{"compound": "cubic CaVO3", "space_group": "Pm-3m, no. 221", "method": "DFT-LDA", "density of states within about 0.2 eV of the Fermi level [states/eV per atom]": 0.285, "largest spin moment on one atom [μB]": 0.000}
{"compound": "LiBiTi2O6", "space_group": "P4/mmm, no. 123", "method": "HSE06 hybrid DFT", "calculated band gap [eV]": 3.5}
{"compound": "Sr2HfMnO6", "space_group": "P4/mmm", "system": "at 20 GPa", "method": "r2SCAN meta-GGA", "remark": "not the ground state", "largest spin moment on one atom [μB]": 2.703}
{"compound": "stannite Cu2ZnSnSe4", "system": "at 2 gigapascals", "method": "DFT (PBEsol)", "change in volume [%]": -2.792}
{"compound": "Mn6RuPdN2", "space_group": "P4/mmm", "system": "+1.5% biaxial strain in the (001) plane, other dimensions held", "method": "DFT (PBE)", "remark": "doubtful", "density of states within about 0.2 eV of the Fermi level [states/eV per atom]": 0.775, "spin polarisation near the Fermi level [%]": 15.58, "largest spin moment on one atom [μB]": 2.911, "energy relative to the unstrained cell [meV/atom]": 5.902, "mean in-plane stress, positive in tension [GPa]": 5.001}
{"compound": "PtPd3Ge4", "space_group": "Pm", "method": "RPBE", "remark": "doubtful: it includes the strain energy of another functional's geometry", "formation energy [eV per atom]": -0.4}
{"compound": "Ba2LaTaO6", "space_group": "R-3, no. 148", "system": "at 8 gigapascals", "method": "DFT (PBE)", "change in volume [%]": -5.682}
{"compound": "Cd3Se2Te", "space_group": "Cmc2_1, no. 36", "system": "-1.2% axial strain in the [100] direction", "method": "DFT (PBEsol)", "energy relative to the unstrained cell [meV/atom]": 0.564, "uniaxial stress, positive in tension [GPa]": -0.503}
{"compound": "CoNiSi4", "space_group": "R-3m, no. 166", "method": "SCAN", "density of states within about 0.4 eV of the Fermi level [states/eV per atom]": 0.180}
{"compound": "Pt2NiCu3", "space_group": "P-3m1", "system": "+1% biaxial strain in the (0001) plane", "method": "MACE-MPA-0 (machine-learned potential)", "energy relative to the unstrained cell [meV/atom]": 2.772, "mean in-plane stress, positive in tension [GPa]": 3.226}
{"compound": "Fe6PdNi", "space_group": "P4/mmm, no. 123", "system": "(001)-plane biaxial strain: -4.5%", "method": "DFT (PBEsol)", "calculated band gap [eV]": 0.0}
{"compound": "InSbNP", "space_group": "P3m1, no. 156", "method": "WC", "remark": "doubtful: it includes the strain energy of another functional's geometry", "formation energy [eV per atom]": 0.3}
{"compound": "HfSnS3Se", "space_group": "Cm, no. 8", "system": "+2% biaxial strain in (001), no Poisson relaxation", "method": "PBE+D3(BJ)", "mean distance to the nearest neighbour [Å]": 2.583, "shortest distance from S to its first shell of neighbours [Å]": 2.549, "longest distance from S to its first shell of neighbours [Å]": 2.669}
{"compound": "Li2PdIn", "space_group": "F-43m, no. 216", "system": "same cell size and shape as Li2PdAl", "method": "DFT (PBEsol)", "lowest optical phonon at the zone centre (negative if imaginary) [cm⁻¹]": 192.9}
{"compound": "Ta4WC5", "space_group": "R-3m", "system": "+0.75% biaxial strain in the (0001) plane", "method": "r2SCAN meta-GGA", "volume [Å³ per atom]": 11}
{"compound": "LiScCu2O4", "space_group": "P4/mmm, no. 123", "method": "SevenNet-l3i5 (machine-learned potential)", "lowest optical phonon at the zone centre (negative if imaginary) [cm⁻¹]": -76.90}
{"compound": "MoSnTe4", "space_group": "P-6m2", "method": "rev-vdW-DF2", "formation energy [eV per atom]": -0.1}
{"compound": "CuCoSeTe", "system": "ultrathin sheet", "method": "rSCAN", "formation energy [eV per atom]": -0.1}
{"compound": "NaSrMnF6", "space_group": "C2/c, no. 15", "method": "PBE+U", "lattice constant a [Å]": 5.739, "lattice constant b [Å]": 9.552, "lattice constant c [Å]": 10.24, "β of the conventional cell [°]": 91.60}
{"compound": "AlBN2", "space_group": "P3m1, no. 156", "system": "at 4 gigapascals", "method": "HSE06@PBE", "calculated smallest direct gap [eV]": 6.664}
{"compound": "Heusler Co2MnGa", "space_group": "Fm-3m", "system": "+4.5% uniaxial strain along [110]", "method": "DFT (PBE)", "magnetic moment [μB per atom]": 1.0, "lab value": "unstrained Co2MnGa (cubic Heusler, Fm-3m): saturation moment per atom = 1.01 μB"}
{"compound": "Ti3WC4", "space_group": "Pm-3m, no. 221", "method": "DFT (PBEsol)", "density of states within about 0.2 eV of the Fermi level [states/eV per atom]": 0.323}
{"compound": "ScIn2GaO6", "space_group": "R3", "method": "MACE-MPA-0+D3(BJ) (machine-learned potential)", "remark": "without LO-TO splitting", "highest zone-center phonon [cm⁻¹]": 615}
{"compound": "Sc2YAlP4", "space_group": "Pmmm, no. 47", "system": "at 5 gigapascals", "method": "DFT (PBEsol)", "volume [Å³ per atom]": 18}